Simulation summary

Compound	Symmetry	Case	Method	Remark	Result
SnCuAgY	F-43m	-	WC	doubtful	mean Fermi velocity 8.448 10⁵ m/s
Zn4Cd2Se3Te3	P3m1	-	MS-B86bl	-	hole mass (harmonic mean over directions) 0.244 m_e
LuYSb	P4/nmm	-	PET-MAD-S 1.6 (machine-learned potential)	-	volume 27 Å³ per atom
CrTlIO6	C2	ferromagnetic alignment	DFT (PBEsol)	-	magnetic moment 0.2 μB per atom
BePbN2	I-42d	-	MS0	-	electron effective mass 0.12 electron masses
NaInO2 (sodium indate)	R-3m	-	hybrid DFT (HSE06)	-	formation energy -1.7 eV per atom
Sc3Ca2S6	C2/m	-	r2SCAN+D3(BJ)-ATM	-	density of states within about 0.4 eV of the Fermi level 0.304 states/eV per atom
SmCuGe	P4/nmm	-	PET-OMat-S (machine-learned potential)	not the ground state; without LO-TO splitting	highest zone-center phonon 191 cm⁻¹
Mo2W2P5As3	Cm	at 6 GPa	MS1	-	density of states within about 0.4 eV of the Fermi level 0.188 states/eV per atom
NiRbCsC2	P-6m2	-	MS0	doubtful	hole mass (harmonic mean over directions) 0.802 m_e
La2SiO5 (lanthanum monosilicate)	C2/c	+1.5% (001) biaxial strain	DFT (PBEsol)	-	electron effective mass 0.69 electron masses
Hf3ScC2Te2	P-6m2	-	rMS-RPBEl	doubtful: it includes the strain energy of another functional's geometry	energy relative to the P3m1 order -0.598 meV/atom